Simulation summary

Compound; Space group; Method; Remark; Formation enthalpy [eV per atom]
Ba2MgCu; R3m; SCAN; -; -0.01
Ir₂Ti₂La; I4/mmm; PBEsol; -; -0.75
AlGa₂AsTe₃; Cm; HSE06; -; -0.46
AuPtCa₂; Amm2; r²SCAN; -; -0.92
Ca₃SrN₄H₂; P1; HSE06; -; -0.51
MnCd3Se4; P-42m; r²SCAN; -; -0.81
ZnMg₂O₃; P2₁/m; optB86b-vdW; doubtful: it includes the strain energy of another functional's geometry; -2.49
CdAgPdBa; R3m; MACE-MPA-0 (machine-learned potential); -; -0.40
AsNbO₄; I4₁/a; r²SCAN; -; -1.90
Mg2MnHf3Ir6; Immm; BEEF-vdW; -; -0.78
TlCaSeBr; R3m; r²SCAN+rVV10; -; -1.69
AgCuV₃; Cmcm; PBEsol; -; 0.12